Al$_2$Mo (P2/m) was studied in PBEsol, where its D(E) averaged from about 0.2 eV below to about 0.2 eV above E$_F$ equals 0.697 states/eV per atom, its direction-averaged ω$_p$ equals 4.583 eV and its direction-averaged resistivity scaling figure of merit (ρ$_{0λ}$) equals 10.76 10⁻¹⁶ Ω m².

Within PBEsol, MgSc3Ag2 (P4/mmm) is found to have a D(E) averaged from about 0.2 eV below to about 0.2 eV above E$_F$ of 1.020 states/eV per atom, a G$_H$ of 29.23 GPa, an isotropic Young's modulus in the Voigt–Reuss–Hill (VRH) scheme of 76.73 GPa, a single-crystal elastic constant C11 of 101.9 GPa, a single-crystal elastic constant C12 of 59.14 GPa and a single-crystal elastic constant C13 of 60.69 GPa.

Within PBEsol, Al$_2$Zr (P6/mmm) (-3% uniaxial strain along [1-100]) is found to have a D(E) averaged from about 0.2 eV below to about 0.2 eV above E$_F$ of 0.378 states/eV per atom, a mean Fermi velocity ⟨v$_F$⟩ of 6.371 10⁵ m/s and a σ$_{uniaxial}$ (tensile > 0) of -6.127 GPa.

AuCa$_4$Cu$_3$Ga$_2$ (Cm) was studied in PBEsol, where its D(E) averaged from about 0.2 eV below to about 0.2 eV above E$_F$ equals 0.525 states/eV per atom.

Al$_3$Cu$_2$Rh (P$\bar{3}$m1) was studied in rev-vdW-DF2, where its D(E) averaged from about 0.2 eV below to about 0.2 eV above E$_F$ equals 0.236 states/eV per atom.

Within PBEsol, MnW$_3$ (Cmmm) is found to have a D(E) averaged from about 0.2 eV below to about 0.2 eV above E$_F$ of 0.661 states/eV per atom, a mean Fermi velocity ⟨v$_F$⟩ of 4.766 10⁵ m/s, a spin polarization near E$_F$ of 30.43 %, a G$_H$ of 131.6 GPa, an isotropic Young's modulus in the Voigt–Reuss–Hill (VRH) scheme of 343.6 GPa and a maximum site-projected spin moment of 1.667 μB.

AuP$_2$Y (I$\bar{4}$m2) (on the lattice of YNiP2) was studied in HSE06, where its D(E) averaged from about 0.2 eV below to about 0.2 eV above E$_F$ equals 0.174 states/eV per atom and its mean Fermi velocity ⟨v$_F$⟩ equals 7.089 10⁵ m/s.

WAu2 (Immm) was studied in PBEsol+SOC (remark: doubtful), where its D(E) averaged from about 0.2 eV below to about 0.2 eV above E$_F$ equals 1.118 states/eV per atom.

Ag$_3$LaSi$_2$ (Cmmm) (on the lattice of LaAg3Al2) was studied in HSE06, where its D(E) averaged from about 0.2 eV below to about 0.2 eV above E$_F$ equals 0.341 states/eV per atom.

Within HSE06, HfPbS$_3$Te (P3m1) is found to have a D(E) averaged from about 0.2 eV below to about 0.2 eV above E$_F$ of 0.318 states/eV per atom.

YLaAl4 (F-43m) (on the lattice of YScAl4) was studied in r2SCAN, where its D(E) averaged from about 0.2 eV below to about 0.2 eV above E$_F$ equals 0.605 states/eV per atom.

PtRu$_2$ (C2/c) was studied in r2SCAN, where its D(E) averaged from about 0.2 eV below to about 0.2 eV above E$_F$ equals 1.009 states/eV per atom.